When W substituting for Te (4-fold site) in Ga2Te5 (space group I4/m) (1 in 20) is calculated with MACE-MPA-0 (machine-learned potential), the energy of substitution is 3.12 eV.

We ran HSE06+BSE on Sn2MgO3 (space group Pmn21) and found that its median optical transition energy is 3.607 eV.

We ran rev-vdW-DF2 on ScBiTe3 (space group R3m) (remark: doubtful: it includes the strain energy of another functional's geometry) and found that its formation energy from the elements is -0.71 eV per atom.

We ran GGA-PBEsol on a neutral Si vacancy (V(Si)) (6-fold site) in Hf2Ni2Si3 (space group P21/m) (pure-element reservoirs, 28-atom supercell) and found that its defect formation energy is 3.46 eV.

We ran GGA-PBEsol on a neutral C vacancy (V(C)) in Zr5C2N3 (space group I4/mmm) (pure-element reservoirs, 50-atom supercell) and found that its defect formation energy is 1.16 eV.

We ran HSE06 on the (100) surface of BeZn2Te3 (space group Imm2) (8.4 Å film) and found that its nearest-neighbor distance averaged over all atoms is 2.478 Å, its slab thickness between the outermost nuclei is 6.769 Å and its smallest interatomic separation is 2.374 Å.

When a neutral Se-on-Te antisite (Se(Te)) (site 2 of 3) in HgZn5Se3Te3 (space group Cm) (pure-element reservoirs, 36-atom supercell) is calculated with GGA-PBEsol, the defect formation energy is -0.46 eV.

We ran GGA-PBEsol on the (11-20) surface plane of La2Pt3PdSn2 (space group P3m1) (6.9 Å thick layer) and found that its specific surface energy is 1.17 J/m2.